* zincblende gallium phosphide, Cd–Cd defect pair (CdGa–CdGa), charge -1, spin 1/2, about C2v symmetry, nucleus: P with 4 Ga at 2.35 to 2.36 Å, 6.61 Å from the atom with the most spin, mean of 4 alike: DD-PBE0 on HSE06 geometries (remark: the isotropic part lacks core polarization) ³¹P Fermi contact hyperfine constant 6.34 MHz, b(³¹P) (A∥ = a + 2b) 5.89 MHz
* H⁺-releasing reaction of aqueous [As(C₂O₄)(OH)₄]⁻ to [AsO₂(C₂O₄)(OH)]²⁻ + H₂O + H⁺, ligand, in any protonation state: oxalate: DLPNO-CCSD(T)/CBS//B3LYP-D4 plus ωB97M-V/SMD solvation with no outer waters and a literature proton hydration energy (remark: the same calculation in ωB97M-V/SMD missed its lab check; the method's mean absolute error on like measurements is 4.4 log units) acidity constant pK_a at 25 °C 6.5
* single C atom on a freestanding 1H-WS₂ monolayer with one S vacancy in the top surface: rev-vdW-DF2 on r2SCAN+rVV10 geometries (remark: barely checked against measurements) deepest-site energy referenced to an adatom on the defect-free sheet -5.29 eV
* reaction Rh(CH2CHCH2)(CO)2* → Rh(CH2CCH2)(CO)2* + H* on Si-terminated MnP-type RhSi(011) (axes b < a < c) precovered with 7.6 CH3 per nm², supercell area of 1.58 nm²: harmonic transition-state theory on rev-vdW-DF2 (remark: this method missed its lab check on clean surfaces' barriers; the layer rearranges into a higher form than its reference, and a lower one may exist; the barrier may be far too high, as the path may not begin at the reactant's lowest pose; the search may have missed a lower arrangement of the layer; the barrier may be too low, as DFT didn't follow the whole path; may be too fast, as any rise to the separated fragments isn't counted) log10(k_f/s⁻¹) at 200 °C -5.6, log10(k_f/s⁻¹) at 300 °C -2.1, log10(k_f/s⁻¹) at 400 °C 0.4
* Mo(C₆H₆)(CO)₃* → Mo(C₆H₆)(CO)₂* + CO* on Mo(110) precovered with 11.4 H atoms/nm², supercell area of 1.75 nm²: harmonic transition-state theory on RPBE//rev-vdW-DF2 (remark: the barrier may be too high, as the path starts above the reactants' lowest state; only an estimate, as no saddle converged; may be too fast, as any rise to the separated fragments isn't counted) log10(k_f/s⁻¹) at 200 °C 3.9, log10(k_f/s⁻¹) at 300 °C 5.5, log10(k_f/s⁻¹) at 400 °C 6.6, log₁₀ of the reaction probability per gas-surface collision at 300 °C, without blocking by the layer -0.2
* wurtzite gallium nitride [P6₃mc, No. 186], O–Fe defect pair (ON–FeGa), charge 0, spin 2, about Cs symmetry, nucleus: O with 3 Ga at 1.96 to 1.98 Å and 1 Fe at 2.20 Å, part of the defect, 2.2 Å from the atom with the most spin: HSE06 isotropic part of the ¹⁷O hyperfine tensor -8.65 MHz, anisotropic ¹⁷O hyperfine coupling constant b (A∥ = a + 2b) -1.48 MHz, ¹⁷O nuclear quadrupole coupling e²Qq/h 2.83 MHz, quadrupole asymmetry parameter 0.11, net spin within the atom's Voronoi cell 0.042 electrons, s-orbital spin population in the atom's PAW sphere 0.004 electrons
* a-In-Zn-O (cation ratio In:Zn = 2:1), In atom (bonded to 6 O; 3.93 Å from the defect) at an O vacancy (charge 0; the missing O was bonded to 3 In; nearest metals In at 1.7 Å, In at 2.1 Å, In at 3.4 Å, In at 3.6 Å and In at 3.8 Å): LAK on r2SCAN geometries (remark: such values missed their lab check, which had only other elements; a learned potential made the glass; it may ionize in a larger cell) ¹¹⁵In quadrupolar coupling constant C_Q -190 MHz
* Ti replacing Al at the coincidence-site interface joining the (111) face of Al₃Sc to a graphene bilayer, one solute per 0.87 nm² of interface, 3:16 surface-cell match, rotation angle 30°, graphene under 1.8% and 1.8% in-plane strain: r2SCAN+rVV10 (remark: not checked against measurements; an idealized interface, with no sites tried inside the graphene) lowest segregation energy, referenced to a substitutional site in bulk Al₃Sc (negative values favour segregation) 0.02 eV
* Hf₀.₅Zr₀.₅O₂:Tm (Pca2₁, 6.25% cation-site substitution, 1.56% of O sites vacant for charge balance), 0 GPa, Hf₁₅Zr₁₅Tm₂O₆₃ quasirandom supercell, single configuration: r2SCAN (remark: not checked against measurements) isotropic aggregate bulk modulus, (K_V + K_R)/2 209 GPa, Hill average of the shear modulus, μ_H 103 GPa
* fluorinated monoclinic HfO₂(-111) surface with 18.3 F atoms per nm², one impact of a neutral 75 eV Ar atom, normal incidence, aimed 0.1 Å from the highest atom (F), path passing 0.08 Å from F 1.8 Å above the top and 0.69 Å from Hf at the top, slab at 0 K: PBEsol molecular dynamics (remark: not checked against measurements; one trajectory, not a mean) largest depth attained by Ar along the inward normal from the uppermost host atom (negative above it) -2.15 Å, highest recoil energy among substrate atoms 43.90 eV
* bare TiN (100) substrate, N atom (bonded to 2 C and Hf) of intact adsorbed Hf(NEtMe)4, coverage = 0.56/nm2: r2SCAN ΔSCF on r2SCAN+rVV10 geometries (remark: not checked against measurements; the hole is probably overscreened in this small cell; a charge-transfer final state, so the main line may lie higher) core-level N 1s binding-energy shift (relative to N bonded to 2 C and Hf in gaseous Hf(NEtMe)4, after adding the adsorbate-free surface's work function) -1.34 eV, final-state (screening) part of the N 1s shift (relative to N bonded to 2 C and Hf in gaseous Hf(NEtMe)4, after adding the adsorbate-free surface's work function) -1.44 eV
* anatase (titanium dioxide), Y–Al defect pair (YTi–AlTi), charge -1, spin 1/2, about Cs symmetry, nucleus: O with 1 Al at 2.03 Å, 1 Ti at 2.16 Å and 1 Y at 2.34 Å, with the most spin: HSE06 (remark: this charge is never the stable one) smallest-magnitude principal value of the ¹⁷O hyperfine tensor 80.5 MHz, oxygen-17 hyperfine interaction tensor eigenvalue with the middle absolute value 82.7 MHz, oxygen-17 hyperfine interaction tensor eigenvalue farthest from zero -313 MHz, core-polarisation term of the isotropic ¹⁷O HFCC 112 MHz
* GaN, layered hexagonal, buckling suppressed by constraint, cation-site dopants Li (2.08%) and Si (4.17%), 0 GPa, Ga₄₅Si₂LiN₄₈ quasirandom supercell, single configuration: LDA (remark: not checked against measurements) a lattice parameter 3.270 Å, lattice constant c 4.644 Å
* In-Ga-Zn oxide (amorphous, 1:1:2 metal atomic ratio), O atom (bonded to 1 In and 2 Ga; to 1 In, 1 Ga and 1 Zn without the defect; 2.48 Å from the defect) at interstitial H (charge -1; as H on metal; nearest metals Zn at 1.6 Å, In at 1.9 Å, Ga at 2.5 Å, Ga at 3.0 Å and Ga at 3.4 Å): HSE06 on r2SCAN geometries (remark: such values missed their lab check; a learned potential made the glass; usually not the lowest form at this charge; includes a lasting rearrangement of the glass) ¹⁷O quadrupole coupling C_Q (eQV_zz/h) 5.48 MHz
* low quartz (silica), S–Al defect pair (SO–AlSi), charge 0, spin 1/2, about C1 symmetry, nucleus: O with 2 Si at 1.61 to 1.62 Å, 3.36 Å from the atom with the most spin: HSE06 p contribution to the site's PAW-sphere spin magnetisation 0.006 electrons
* aqueous oxidation of the Si-Sb bond of SiH2(OH)-SbH2 (a cluster model of antimony-doped silicon) by H2O2 with HCl, nonconcerted oxidation, 3 additional explicit H₂O, 1 M preformed etchant complex: ωB97M-V/SMD//B3LYP-D4 (remark: this method missed its lab check; probably too high, as this functional overestimates saddles with a long O-O bond) Gibbs free energy of activation ΔG‡ at 25 °C for the greatest climb from the reactants or any previously reached minimum 95.7 kJ mol⁻¹, common logarithm of the transition-state theory (TST) rate per bond per second with 1 molar pre-associated etchant at 25 °C -4.0